DFT results

amorphous InGaZnO$_4$ quenched at 270 K/ps, Zn atom (bonded to 4 O; 3.25 Å from the defect) at interstitial H (charge +1; as a hydroxyl; nearest metals Zn at 2.3 Å, In at 2.6 Å, Ga at 2.6 Å, Zn at 2.7 Å and In at 3.0 Å)
functional: LAK on r2SCAN geometries
remark: such values missed their lab check; a learned potential made the glass; the sign means little, as η is near 1
QCC C_Q for Zn-67: -18.6 MHz